Relaxed structures from a DFT study of VSi2 (P6222); C40 structure, in tension along [0001]

They can include metastable forms, forms that only their symmetry keeps from distorting, and reference structures, such as a clean host or a free molecule. Many lattices were held, and may come from another functional.

The crystal (VSi2), relaxed in r2SCAN with its tensile strain held at 1% and its other strains free:
{"group": "P6_222", "cell": {"a": 4.523, "c": 6.387}, "sites": [["Si", "6j", 0.1627, 0.3253, 0.5], ["V", "3d", 0, 0.5, "1/6"]]}

The crystal (VSi2), relaxed in r2SCAN with its tensile strain held at 2.5% and its other strains free:
{"group": "P6_222", "cell": {"a": 4.511, "c": 6.482}, "sites": [["Si", "6j", 0.1629, 0.3257, 0.5], ["V", "3d", 0, 0.5, "1/6"]]}

The crystal (VSi2), relaxed in r2SCAN with its tensile strain held at 5% and its other strains free:
{"group": "P6_222", "cell": {"a": 4.495, "c": 6.64}, "sites": [["Si", "6j", 0.1632, 0.3263, 0.5], ["V", "3d", 0, 0.5, "1/6"]]}

The crystal (VSi2), relaxed in r2SCAN with its tensile strain held at 7.5% and its other strains free:
{"group": "P6_222", "cell": {"a": 4.48, "c": 6.798}, "sites": [["Si", "6j", 0.1633, 0.3267, 0.5], ["V", "3d", 0, 0.5, "1/6"]]}

The crystal (VSi2), relaxed in r2SCAN with its tensile strain held at 10% and its other strains free:
{"group": "P6_222", "cell": {"a": 4.467, "c": 6.956}, "sites": [["Si", "6j", 0.1635, 0.3269, 0.5], ["V", "3d", 0, 0.5, "1/6"]]}

The crystal (VSi2), relaxed in r2SCAN with its tensile strain held at 12.5% and its other strains free:
{"group": "P6_222", "cell": {"a": 4.456, "c": 7.114}, "sites": [["Si", "6j", 0.1635, 0.3271, 0.5], ["V", "3d", 0, 0.5, "1/6"]]}

The crystal (VSi2), relaxed in r2SCAN with its tensile strain held at 15% and its other strains free:
{"group": "P6_222", "cell": {"a": 4.446, "c": 7.272}, "sites": [["Si", "6j", 0.1637, 0.3274, 0.5], ["V", "3d", 0, 0.5, "1/6"]]}

The crystal (VSi2), relaxed in r2SCAN with its tensile strain held at 17.5% and its other strains free:
{"group": "P6_222", "cell": {"a": 4.435, "c": 7.43}, "sites": [["Si", "6j", 0.164, 0.328, 0.5], ["V", "3d", 0, 0.5, "1/6"]]}

The crystal (VSi2), relaxed in r2SCAN with its tensile strain held at 22.5% and its other strains free:
{"group": "P6_222", "cell": {"a": 4.411, "c": 7.747}, "sites": [["Si", "6j", 0.1646, 0.3293, 0.5], ["V", "3d", 0, 0.5, "1/6"]]}

The crystal (VSi2), relaxed in r2SCAN with its tensile strain held at 25% and its other strains free:
{"group": "P6_222", "cell": {"a": 4.398, "c": 7.905}, "sites": [["Si", "6j", 0.1649, 0.3299, 0.5], ["V", "3d", 0, 0.5, "1/6"]]}

The crystal (VSi2), relaxed in r2SCAN with its tensile strain held at 20% and its other strains free:
{"group": "P6_222", "cell": {"a": 4.423, "c": 7.589}, "sites": [["Si", "6j", 0.1643, 0.3287, 0.5], ["V", "3d", 0, 0.5, "1/6"]]}

The crystal (VSi2), relaxed in PBEsol with its tensile strain held at 1% and its other strains free:
{"group": "P6_222", "cell": {"a": 4.517, "c": 6.388}, "sites": [["Si", "6j", 0.1633, 0.3265, 0.5], ["V", "3d", 0, 0.5, "1/6"]]}

The crystal (VSi2), relaxed in PBEsol with its tensile strain held at 2.5% and its other strains free:
{"group": "P6_222", "cell": {"a": 4.505, "c": 6.483}, "sites": [["Si", "6j", 0.1634, 0.3267, 0.5], ["V", "3d", 0, 0.5, "1/6"]]}

The crystal (VSi2), relaxed in PBEsol with its tensile strain held at 5% and its other strains free:
{"group": "P6_222", "cell": {"a": 4.49, "c": 6.641}, "sites": [["Si", "6j", 0.1636, 0.3271, 0.5], ["V", "3d", 0, 0.5, "1/6"]]}

The crystal (VSi2), relaxed in PBEsol with its tensile strain held at 7.5% and its other strains free:
{"group": "P6_222", "cell": {"a": 4.475, "c": 6.799}, "sites": [["Si", "6j", 0.1637, 0.3273, 0.5], ["V", "3d", 0, 0.5, "1/6"]]}

The crystal (VSi2), relaxed in PBEsol with its tensile strain held at 10% and its other strains free:
{"group": "P6_222", "cell": {"a": 4.461, "c": 6.957}, "sites": [["Si", "6j", 0.1637, 0.3274, 0.5], ["V", "3d", 0, 0.5, "1/6"]]}

The crystal (VSi2), relaxed in PBEsol with its tensile strain held at 12.5% and its other strains free:
{"group": "P6_222", "cell": {"a": 4.451, "c": 7.115}, "sites": [["Si", "6j", 0.1637, 0.3275, 0.5], ["V", "3d", 0, 0.5, "1/6"]]}

The crystal (VSi2), relaxed in PBEsol with its tensile strain held at 15% and its other strains free:
{"group": "P6_222", "cell": {"a": 4.439, "c": 7.273}, "sites": [["Si", "6j", 0.1639, 0.3278, 0.5], ["V", "3d", 0, 0.5, "1/6"]]}

The crystal (VSi2), relaxed in PBEsol with its tensile strain held at 17.5% and its other strains free:
{"group": "P6_222", "cell": {"a": 4.428, "c": 7.431}, "sites": [["Si", "6j", 0.1642, 0.3285, 0.5], ["V", "3d", 0, 0.5, "1/6"]]}

The crystal (VSi2), relaxed in PBEsol with its tensile strain held at 22.5% and its other strains free:
{"group": "P6_222", "cell": {"a": 4.405, "c": 7.747}, "sites": [["Si", "6j", 0.1648, 0.3296, 0.5], ["V", "3d", 0, 0.5, "1/6"]]}

The crystal (VSi2), relaxed in PBEsol with its tensile strain held at 25% and its other strains free:
{"group": "P6_222", "cell": {"a": 4.391, "c": 7.906}, "sites": [["Si", "6j", 0.165, 0.3301, 0.5], ["V", "3d", 0, 0.5, "1/6"]]}

The crystal (VSi2), relaxed in PBEsol with its tensile strain held at 20% and its other strains free:
{"group": "P6_222", "cell": {"a": 4.416, "c": 7.589}, "sites": [["Si", "6j", 0.1645, 0.3291, 0.5], ["V", "3d", 0, 0.5, "1/6"]]}

The crystal (VSi2), relaxed in RPBE with its tensile strain held at 1% and its other strains free:
{"group": "P6_222", "cell": {"a": 4.581, "c": 6.461}, "sites": [["Si", "6j", 0.1627, 0.3254, 0.5], ["V", "3d", 0, 0.5, "1/6"]]}

The crystal (VSi2), relaxed in RPBE with its tensile strain held at 2.5% and its other strains free:
{"group": "P6_222", "cell": {"a": 4.569, "c": 6.557}, "sites": [["Si", "6j", 0.1628, 0.3256, 0.5], ["V", "3d", 0, 0.5, "1/6"]]}

The crystal (VSi2), relaxed in RPBE with its tensile strain held at 5% and its other strains free:
{"group": "P6_222", "cell": {"a": 4.552, "c": 6.717}, "sites": [["Si", "6j", 0.1631, 0.3261, 0.5], ["V", "3d", 0, 0.5, "1/6"]]}

The crystal (VSi2), relaxed in RPBE with its tensile strain held at 7.5% and its other strains free:
{"group": "P6_222", "cell": {"a": 4.537, "c": 6.877}, "sites": [["Si", "6j", 0.1632, 0.3265, 0.5], ["V", "3d", 0, 0.5, "1/6"]]}

The crystal (VSi2), relaxed in RPBE with its tensile strain held at 10% and its other strains free:
{"group": "P6_222", "cell": {"a": 4.522, "c": 7.037}, "sites": [["Si", "6j", 0.1633, 0.3266, 0.5], ["V", "3d", 0, 0.5, "1/6"]]}

The crystal (VSi2), relaxed in RPBE with its tensile strain held at 12.5% and its other strains free:
{"group": "P6_222", "cell": {"a": 4.511, "c": 7.197}, "sites": [["Si", "6j", 0.1634, 0.3268, 0.5], ["V", "3d", 0, 0.5, "1/6"]]}

The crystal (VSi2), relaxed in RPBE with its tensile strain held at 15% and its other strains free:
{"group": "P6_222", "cell": {"a": 4.5, "c": 7.357}, "sites": [["Si", "6j", 0.1636, 0.3272, 0.5], ["V", "3d", 0, 0.5, "1/6"]]}

The crystal (VSi2), relaxed in RPBE with its tensile strain held at 17.5% and its other strains free:
{"group": "P6_222", "cell": {"a": 4.488, "c": 7.517}, "sites": [["Si", "6j", 0.1639, 0.3279, 0.5], ["V", "3d", 0, 0.5, "1/6"]]}

The crystal (VSi2), relaxed in RPBE with its tensile strain held at 22.5% and its other strains free:
{"group": "P6_222", "cell": {"a": 4.464, "c": 7.836}, "sites": [["Si", "6j", 0.1646, 0.3292, 0.5], ["V", "3d", 0, 0.5, "1/6"]]}

The crystal (VSi2), relaxed in RPBE with its tensile strain held at 25% and its other strains free:
{"group": "P6_222", "cell": {"a": 4.451, "c": 7.996}, "sites": [["Si", "6j", 0.1649, 0.3297, 0.5], ["V", "3d", 0, 0.5, "1/6"]]}

The crystal (VSi2), relaxed in RPBE with its tensile strain held at 20% and its other strains free:
{"group": "P6_222", "cell": {"a": 4.476, "c": 7.676}, "sites": [["Si", "6j", 0.1643, 0.3285, 0.5], ["V", "3d", 0, 0.5, "1/6"]]}
